DFT results

[r²SCAN+rVV10] SrNiRuGe2 [I-4m2]: atomic volume = 18.3 Å3/atom
[r2SCAN] Lu2BiPO6 [R3m] (remark: doubtful: two programs disagree under PBEsol): atomic volume = 16.5 Å3/atom
[r2SCAN] PdNi8 [I4/mmm]: atomic volume = 11.1 Å3/atom
[PET-OMat-S (machine-learned potential)] SrRhIrGe2 [I-4m2]: atomic volume = 19.5 Å3/atom
[AM05] Y3GeTe2 [P-3m1]: atomic volume = 27.2 Å3/atom
[optB86b-vdW] ordered GaSb0.75As0.25 [P3m1]: atomic volume = 27.8 Å3/atom
[Stillinger-Weber (force field)] Cd2ZnS2Te [Imm2]: atomic volume = 25.9 Å3/atom
[HSEsol+SOC] BaHfP2 [C2/m]: atomic volume = 23.8 Å3/atom